Computed values

r²SCAN+SOC predicts that Hf6InN (R-3) (remark: doubtful: it includes the strain energy of another functional's geometry) has a ΔEf of -0.55 eV atom⁻¹.
DFT (LDA) gives Sc5Pd4Zn (P4/mmm) (remark: doubtful: it includes the strain energy of another functional's geometry) a ΔEf of -0.79 eV atom⁻¹.
HSE06+D3(BJ) gives Hf2SeS3 (Pm) a ΔEf of -1.79 eV atom⁻¹.
DFT-PBEsol predicts that LaYPdCu (F-43m) has a ΔEf of -0.43 eV atom⁻¹.
DFT (LDA) predicts that Sn6S2SeTe3 (C2/m) (remark: doubtful: it includes the strain energy of another functional's geometry) has a ΔEf of -0.37 eV atom⁻¹.
DFT-PBEsol gives YNi6Ge6 (P6/mmm) a ΔEf of -0.47 eV atom⁻¹.
DFT-HSE06 predicts that Rb4HfTe4 (I-42m) has a ΔEf of -1.16 eV atom⁻¹.
DFT-PBEsol gives ScHf3Pt2 (Pmc21) a ΔEf of -0.83 eV atom⁻¹.